Simulation summary

CsAuSe2 [P4/mbm], pressurized to 2 GPa; DFT-LDA; calculated Eg (direct): 1.106 eV
CH4N2Se [P-421m]; HSE06+D3; calculated Eg (direct): 4.699 eV
AlBN2 [R3m]; HSE06@PBE; calculated Eg (direct): 5.365 eV
C28H12F4N4O2S2 [P-1]; r²SCAN+D3(BJ); calculated Eg (direct): 0.380 eV
Te2O3F2 [P-1]; r2SCAN meta-GGA; calculated Eg (direct): 3.957 eV
2H-ZnSe; MGGAC; calculated Eg (direct): 2.694 eV [experimental value: band gap = 2.8 eV (wurtzite)]
MgCdZnSe3 [P63mc]; r2SCAN meta-GGA; calculated Eg (direct): 1.625 eV
Pb3MgS4 [P4/mmm], +3% biaxial strain in the (001) plane, other dimensions held; SCAN0; calculated Eg (direct): 1.863 eV
C5H10N2O5 [C2/c], pressurized to 1.5 GPa; GW (G0W0 from PBEsol); calculated Eg (direct): 7.805 eV
Be2Zn2STe3 [Pmm2], pressurized to 1.5 GPa; DFT (PBEsol); calculated Eg (direct): 1.447 eV
Fr2AsOF5 [I4mm]; r2SCAN meta-GGA; calculated Eg (direct): 4.083 eV
Sr2Ca2Sb2Se [I4/mmm]; rSCAN; calculated Eg (direct): 1.400 eV
C6H3F5O3Se [P-1], at 0.5 GPa; DD-r²SCANH; calculated Eg (direct): 6.595 eV
W2SSe3 [Pmm2]; SOGGA; calculated Eg (direct): 1.032 eV
BaSrPb4O6 [Amm2]; PBEsol+D3; calculated Eg (direct): 1.395 eV
H6SeSBr2 [R3m], biaxial ε∥ = +0.5%, (0001) plane; r²SCAN+D3(BJ) (remark: doubtful: it relaxed to a cell whose proportions differ from the given one's by over 8%); calculated Eg (direct): 4.707 eV